Computed values

an O vacancy near the interface of SiO2 on Si3N4 (5.2 Å into the amorphous SiO2 from interface 2, at a site bonded to 2 Si) was studied in TASK (remark: one site in one model; a metastable level in HSE06; not converged with the cell's size; the same calculation in HSE06 missed its lab check), where its (+2/+1) charge transition level above the a-Si3N4 VBM equals 0.65 eV.